r2SCAN gives RbNdCr2O8 in P-3m1, No. 164 a mean electron mass of 2.20 m_e.
r2SCAN gives La3(BO3)S3 in P-1, No. 2 a mean electron mass of 0.77 m_e.
r²SCAN+rVV10 predicts that YAgCdCl6 in P-31c, No. 163 has a mean electron mass of 0.45 m_e.
r2SCAN predicts that YOF in Pnma, No. 62 has a mean electron mass of 3.10 m_e.
r2SCAN gives MgMnSc4S8 in R3m, No. 160 a mean electron mass of 0.92 m_e.
r²SCAN+rVV10 gives RbKZn2P2 in P-3m1, No. 164 a mean electron mass of 0.46 m_e.
r²SCAN+rVV10 gives LiAg2IBr6 in P1 a mean electron mass of 1.20 m_e.
r²SCAN+rVV10 gives K3Cd2Cl7 in I4/mmm, No. 139 a mean electron mass of 0.49 m_e.